Simulation summary

r²SCAN gives F at the Σ3 (112)[1-10] symmetric tilt grain boundary in fcc Cu (substituting for Cu, 6.39 solute atoms per nm²) (remark: the solute changed the boundary's structure) a min. F-Cu interatomic distance, d_min of 2.00 Å, a net atomic charge of the F solute from Bader analysis of -0.74 e and a grain boundary expansion relative to the clean boundary, measured along the boundary normal of 0.08 Å.